Calculated properties

At the SCAN level, α-quartz silica (0001) (16.4 Å film) shows an electron affinity of 4.4 eV. In experiments on SiO2 (amorphous), the electron affinity is 0.9 eV (298 K). At the optB86b-vdW level, K$_{2}$Au$_{3}$ (100) [Immm] (4.8 Å film) shows a calculated band gap of 0.0 eV.